DFT results

LuScTe₂ [P3̄m1, trigonal] | DFT-r2SCAN | spin polarization P of the electric current (P < 0 for minority spin) 0.00 % | lowest Drude plasma frequency in any crystal direction 2.86 eV | intraband plasma frequency maximised over crystal directions 3.82 eV | ρλ product 20.7 10⁻¹⁶ Ω m² | resistivity times electron mean free path along the axis where the product is smallest 14.7 10⁻¹⁶ Ω m² | ρ0λ along the worst transport axis 26.1 10⁻¹⁶ Ω m²
CuTeSe [P3m1, trigonal] | DFT-r2SCAN | spin polarization P of the electric current (P < 0 for minority spin) 0.00 % | lowest Drude plasma frequency in any crystal direction 6.82 eV | intraband plasma frequency maximised over crystal directions 8.07 eV | ρλ product 9.1 10⁻¹⁶ Ω m² | resistivity times electron mean free path along the axis where the product is smallest 7.7 10⁻¹⁶ Ω m² | ρ0λ along the worst transport axis 10.0 10⁻¹⁶ Ω m²
TiNb [Cmmm, orthorhombic] | DFT-r2SCAN | spin polarization P of the electric current (P < 0 for minority spin) 14 % | lowest Drude plasma frequency in any crystal direction 6.10 eV | intraband plasma frequency maximised over crystal directions 6.73 eV | ρλ product 6.0 10⁻¹⁶ Ω m² | resistivity times electron mean free path along the axis where the product is smallest 5.7 10⁻¹⁶ Ω m² | ρ0λ along the worst transport axis 6.4 10⁻¹⁶ Ω m²
SrNi2Ge [R-3m] | DFT-r2SCAN | spin polarization P of the electric current (P < 0 for minority spin) 0.00 % | lowest Drude plasma frequency in any crystal direction 1.71 eV | intraband plasma frequency maximised over crystal directions 6.53 eV | ρλ product 11.0 10⁻¹⁶ Ω m² | resistivity times electron mean free path along the axis where the product is smallest 7.6 10⁻¹⁶ Ω m² | ρ0λ along the worst transport axis 87.4 10⁻¹⁶ Ω m²
Al₂Si [Immm, orthorhombic] | DFT-r2SCAN | spin polarization P of the electric current (P < 0 for minority spin) 0.00 % | lowest Drude plasma frequency in any crystal direction 11.70 eV | intraband plasma frequency maximised over crystal directions 12.92 eV | ρλ product 5.1 10⁻¹⁶ Ω m² | resistivity times electron mean free path along the axis where the product is smallest 4.9 10⁻¹⁶ Ω m² | ρ0λ along the worst transport axis 5.6 10⁻¹⁶ Ω m²
CsHfZr₃As₂Te₄ [Pm, monoclinic] | DFT-r2SCAN | spin polarization P of the electric current (P < 0 for minority spin) 0.00 % | lowest Drude plasma frequency in any crystal direction 0.33 eV | intraband plasma frequency maximised over crystal directions 3.68 eV | ρλ product 32.8 10⁻¹⁶ Ω m² | resistivity times electron mean free path along the axis where the product is smallest 20.4 10⁻¹⁶ Ω m² | r.m.s. velocity on the Fermi surface 5.05 10⁵ m/s
Ba₂MgTaO₆ [Fm3̄m, cubic] | DFT-r2SCAN | spin polarization P of the electric current (P < 0 for minority spin) -100 % | lowest Drude plasma frequency in any crystal direction 1.81 eV | intraband plasma frequency maximised over crystal directions 1.81 eV | ρλ product 29.5 10⁻¹⁶ Ω m² | resistivity times electron mean free path along the axis where the product is smallest 29.5 10⁻¹⁶ Ω m² | ρ0λ along the worst transport axis 29.5 10⁻¹⁶ Ω m²
PaTcGe [P4/nmm, tetragonal] | DFT-r2SCAN | spin polarization P of the electric current (P < 0 for minority spin) 0.00 % | lowest Drude plasma frequency in any crystal direction 2.80 eV | intraband plasma frequency maximised over crystal directions 2.88 eV | ρλ product 17.5 10⁻¹⁶ Ω m² | resistivity times electron mean free path along the axis where the product is smallest 17.1 10⁻¹⁶ Ω m² | ρ0λ along the worst transport axis 18.3 10⁻¹⁶ Ω m²
NiNb₈PTe₈ [P2₁2₁2, orthorhombic] | r2SCAN+rVV10 | spin polarization P of the electric current (P < 0 for minority spin) 0.00 % | r.m.s. velocity on the Fermi surface 2.50 10⁵ m/s | lowest Drude plasma frequency in any crystal direction 0.51 eV | ρλ product 42.0 10⁻¹⁶ Ω m² | resistivity times electron mean free path along the axis where the product is smallest 15.2 10⁻¹⁶ Ω m² | ρ0λ along the worst transport axis 392.7 10⁻¹⁶ Ω m²
Mg₄NiSb [Cmce, orthorhombic] | DFT-r2SCAN | spin polarization P of the electric current (P < 0 for minority spin) 0.00 % | lowest Drude plasma frequency in any crystal direction 2.45 eV | intraband plasma frequency maximised over crystal directions 4.80 eV | ρλ product 17.5 10⁻¹⁶ Ω m² | resistivity times electron mean free path along the axis where the product is smallest 13.3 10⁻¹⁶ Ω m² | ρ0λ along the worst transport axis 47.4 10⁻¹⁶ Ω m²
YRuGeH [P4/nmm] | DFT-r2SCAN | spin polarization P of the electric current (P < 0 for minority spin) 0.00 % | lowest Drude plasma frequency in any crystal direction 1.68 eV | intraband plasma frequency maximised over crystal directions 3.23 eV | ρλ product 23.4 10⁻¹⁶ Ω m² | resistivity times electron mean free path along the axis where the product is smallest 17.8 10⁻¹⁶ Ω m² | ρ0λ along the worst transport axis 63.9 10⁻¹⁶ Ω m²
AgCd3 [I4/mmm] | DFT-r2SCAN | spin polarization P of the electric current (P < 0 for minority spin) 0.00 % | lowest Drude plasma frequency in any crystal direction 8.30 eV | intraband plasma frequency maximised over crystal directions 8.67 eV | ρλ product 9.4 10⁻¹⁶ Ω m² | resistivity times electron mean free path along the axis where the product is smallest 9.3 10⁻¹⁶ Ω m² | ρ0λ along the worst transport axis 9.7 10⁻¹⁶ Ω m²
LiSr₂Ge₃ [Fddd, orthorhombic] | r2SCAN+rVV10 | spin polarization P of the electric current (P < 0 for minority spin) 0.00 % | r.m.s. velocity on the Fermi surface 2.11 10⁵ m/s | lowest Drude plasma frequency in any crystal direction 0.65 eV | ρλ product 166.5 10⁻¹⁶ Ω m² | resistivity times electron mean free path along the axis where the product is smallest 111.8 10⁻¹⁶ Ω m² | ρ0λ along the worst transport axis 238.7 10⁻¹⁶ Ω m²
Al₄Ge [R3̄m, rhombohedral] | DFT-r2SCAN | spin polarization P of the electric current (P < 0 for minority spin) 0.00 % | lowest Drude plasma frequency in any crystal direction 10.78 eV | intraband plasma frequency maximised over crystal directions 10.87 eV | ρλ product 6.4 10⁻¹⁶ Ω m² | resistivity times electron mean free path along the axis where the product is smallest 6.3 10⁻¹⁶ Ω m² | ρ0λ along the worst transport axis 6.5 10⁻¹⁶ Ω m²
orthorhombic Ag₃Sn | r2SCAN+rVV10 | spin polarization P of the electric current (P < 0 for minority spin) 0.00 % | r.m.s. velocity on the Fermi surface 10.94 10⁵ m/s | lowest Drude plasma frequency in any crystal direction 6.09 eV | ρλ product 12.9 10⁻¹⁶ Ω m² | resistivity times electron mean free path along the axis where the product is smallest 11.6 10⁻¹⁶ Ω m² | ρ0λ along the worst transport axis 14.5 10⁻¹⁶ Ω m²
PdGe2 [Fm-3m] | DFT-r2SCAN | spin polarization P of the electric current (P < 0 for minority spin) 0.00 % | lowest Drude plasma frequency in any crystal direction 6.90 eV | intraband plasma frequency maximised over crystal directions 6.90 eV | ρλ product 10.5 10⁻¹⁶ Ω m² | resistivity times electron mean free path along the axis where the product is smallest 10.5 10⁻¹⁶ Ω m² | ρ0λ along the worst transport axis 10.5 10⁻¹⁶ Ω m²
Zn₂SiAs₃ [Imm2, orthorhombic] | DFT-r2SCAN | spin polarization P of the electric current (P < 0 for minority spin) 0.00 % | lowest Drude plasma frequency in any crystal direction 0.91 eV | intraband plasma frequency maximised over crystal directions 5.59 eV | ρλ product 32.1 10⁻¹⁶ Ω m² | resistivity times electron mean free path along the axis where the product is smallest 11.9 10⁻¹⁶ Ω m² | ρ0λ along the worst transport axis 269.1 10⁻¹⁶ Ω m²
YMoN₂ [Pnma, orthorhombic] | DFT-r2SCAN | spin polarization P of the electric current (P < 0 for minority spin) 0.00 % | lowest Drude plasma frequency in any crystal direction 1.65 eV | intraband plasma frequency maximised over crystal directions 2.34 eV | ρλ product 68.0 10⁻¹⁶ Ω m² | resistivity times electron mean free path along the axis where the product is smallest 48.4 10⁻¹⁶ Ω m² | ρ0λ along the worst transport axis 87.0 10⁻¹⁶ Ω m²
CaHf₃N₄ [Pm3̄m, cubic] | DFT-r2SCAN | spin polarization P of the electric current (P < 0 for minority spin) 0.00 % | lowest Drude plasma frequency in any crystal direction 6.56 eV | intraband plasma frequency maximised over crystal directions 6.56 eV | ρλ product 12.2 10⁻¹⁶ Ω m² | resistivity times electron mean free path along the axis where the product is smallest 12.2 10⁻¹⁶ Ω m² | ρ0λ along the worst transport axis 12.2 10⁻¹⁶ Ω m²
Y₅Ir₃ [P4/ncc, tetragonal] | DFT-r2SCAN | spin polarization P of the electric current (P < 0 for minority spin) 0.00 % | lowest Drude plasma frequency in any crystal direction 1.49 eV | intraband plasma frequency maximised over crystal directions 1.58 eV | ρλ product 39.7 10⁻¹⁶ Ω m² | resistivity times electron mean free path along the axis where the product is smallest 37.6 10⁻¹⁶ Ω m² | ρ0λ along the worst transport axis 44.6 10⁻¹⁶ Ω m²
TcGe [P2₁3, cubic] | DFT-r2SCAN | spin polarization P of the electric current (P < 0 for minority spin) 0.00 % | lowest Drude plasma frequency in any crystal direction 2.91 eV | intraband plasma frequency maximised over crystal directions 2.91 eV | ρλ product 15.5 10⁻¹⁶ Ω m² | resistivity times electron mean free path along the axis where the product is smallest 15.5 10⁻¹⁶ Ω m² | ρ0λ along the worst transport axis 15.5 10⁻¹⁶ Ω m²
Nb₂In₂CS₂ [R3̄m, rhombohedral] | DFT-r2SCAN | spin polarization P of the electric current (P < 0 for minority spin) 0.00 % | lowest Drude plasma frequency in any crystal direction 2.18 eV | intraband plasma frequency maximised over crystal directions 6.23 eV | ρλ product 17.3 10⁻¹⁶ Ω m² | resistivity times electron mean free path along the axis where the product is smallest 12.8 10⁻¹⁶ Ω m² | ρ0λ along the worst transport axis 55.7 10⁻¹⁶ Ω m²
Ti₃VRu [R3m, rhombohedral] | DFT-r2SCAN | spin polarization P of the electric current (P < 0 for minority spin) 0.00 % | lowest Drude plasma frequency in any crystal direction 2.08 eV | intraband plasma frequency maximised over crystal directions 2.80 eV | ρλ product 19.9 10⁻¹⁶ Ω m² | resistivity times electron mean free path along the axis where the product is smallest 17.3 10⁻¹⁶ Ω m² | ρ0λ along the worst transport axis 28.5 10⁻¹⁶ Ω m²
Ti3Ta [Fm-3m] | r2SCAN+rVV10 | spin polarization P of the electric current (P < 0 for minority spin) 30 % | r.m.s. velocity on the Fermi surface 3.49 10⁵ m/s | lowest Drude plasma frequency in any crystal direction 4.92 eV | ρλ product 7.5 10⁻¹⁶ Ω m² | resistivity times electron mean free path along the axis where the product is smallest 7.5 10⁻¹⁶ Ω m² | ρ0λ along the worst transport axis 7.5 10⁻¹⁶ Ω m²